DFT results

r2SCAN shifted to the HSE06 gap predicts that monoclinic CaAg2RuF8 [P2/m, no. 10] has a n_∞ of 1.83, an ε_∞ of 3.36, a real part of the complex refractive index at 589 nm of 2.48, a birefringence in the long-wavelength limit of 0.318, an optical birefringence at 589 nm of 1.351 and a direct optical absorption onset E_onset at 1 μm⁻¹ of 2.13 eV.
DFT-r2SCAN predicts that CaRh6SiP3 [P-6m2] has a resistivity × MFP, worst axis of 22.9 ×10⁻¹⁶ Ω m².